Within r²SCAN+rVV10, a Cl atom (bonded to 3 Zr of the surface) of the adsorbed product of the step SiCl3* → SiCl2* + Cl* (earlier: Si2Cl6 dissociates at its bond to SiCl3; SiCl3 = trichlorosilyl) on bare m-ZrO₂(-111) surface (coverage 0.75 per nm²) (remark: the product may have lower forms) is found to have a distance from Cl to the nearest surface Zr atom of 2.62 Å, a largest Cl(adsorbate)–Zr(surface) bond distance of 2.99 Å and a vertical position with respect to the top non-H surface atom prior to adsorption of 0.4 Å.